We ran transition-state theory on r2SCAN+rVV10 on the reaction Hf(NEtMe)4 → Hf(NEtMe)3* + NEtMe* (with further changes of bonds; Hf(NEtMe)4 = tetrakis(ethylmethylamido)hafnium) on OH-covered Cu2O(100) (5.6 bridging OH per nm²), a model for native Cu oxide (A = 1.43 nm², P = 10 Pa) (remark: this method missed its lab check on sticking probabilities; a higher saddle may lie on the way; an unconfirmed saddle; from a constrained structure, not a true saddle; with estimated vibrations) and found that its log10 of the prefactor of the reaction from the adsorbed state in s⁻¹ (250 °C) is 12.3 and its log10 of the rate constant of the reaction from the adsorbed state in s⁻¹ (250 °C) is 7.9.

We ran r2SCAN-D4//ωB97X-D3(BJ) on the gas-phase dissociative electron attachment e⁻ + RuCp(dmpd) → Ru(dmpd)⁻ + Cp (dmpd: 2,4-dimethylpentadienyl) (remark: not checked against measurements) and found that its thermochemical threshold energy at 0 K is 4.49 eV.

We ran r2SCAN meta-GGA on the Σ55 (9-52)[11-2] symmetric tilt grain boundary in fcc Al (remark: not checked against measurements) and found that its work of separation to the crystal's plain, relaxed faces is 1.61 J/m² and its work of cleaving the perfect crystal on the boundary's planes is 2.26 J/m².

We ran DD-PBE0 on HSE06 geometries on interstitial H next to interstitial H in hexagonal La2O3 [P-3m1] (charge -1, spin 1/2, about C2 symmetry) (remark: this charge is never the stable one) and found that its net spin on all the H atoms is 0.65 electrons, its net spin on all the La atoms is 0.00 electrons and its net spin on all the O atoms is 0.35 electrons.